β-barium hexafluorozirconate, Cl_F defect (3-fold site), 1 of 24 replaced by HSE06 => ΔE_sub 3.02 eV
Sc4Ni5Zn (P4/mmm), neutral Zn vacancy, 40-atom cell, from the pure elements by r²SCAN+rVV10 => E_form 1.92 eV
BaHfS3 (Cmmm), Nb substituting for Hf, 1 in 6 by r2SCAN => a 6.928 Å, lattice parameter b 14.52 Å, unit-cell edge length c 4.930 Å, average of the 6 shortest interatomic distances from the doping site 2.490 Å, relative variation of the volume per atom -0.907 %
MnTiSrBaSe6 (P3m1) by optB88-vdW => total magnetic moment per atom 0.28 μ_B/atom
BiAu2Pd2 (P4/mbm), (1 0 0) slab, t_film = 10.8 Å by r2SCAN => average nearest-neighbor distance ⟨dNN⟩ 2.729 Å, film thickness (nucleus to nucleus) 9.001 Å, shortest interatomic distance d_min 2.714 Å
AgRh5Se8 (F-43m) by PBEsol => density of states within about 0.4 eV of the Fermi energy 0.545 states/eV per atom
Al12Cr, (001)-oriented film, approximately 8 Å thick, with Ga on the outermost Al sites by PBEsol (remark: doubtful) => total magnetic moment per atom 0.07 μ_B/atom
aluminum arsenate (P21), Sb_As defect, 1 of 8 replaced by r²SCANh => computed largest Eg near the Fermi energy 5.548 eV, computed highest occupied to lowest unoccupied eigenvalue gap 5.548 eV